First-principles data

aqueous-phase process [La(C₃H₂O₄)(H₂O)₈]⁺ + C₃H₂O₄²⁻ → [La(C₃H₂O₄)₂(H₂O)₇]⁻ + H₂O, ligand, in any protonation state: malonate by PBE0-D3(BJ)/SMD//B3LYP-D4 with no outer waters (remark: the same calculation in ωB97M-V/SMD missed its lab check; the method's mean absolute error on like measurements is 10.0 log units) => log10 of the binding constant at 25 °C 8.3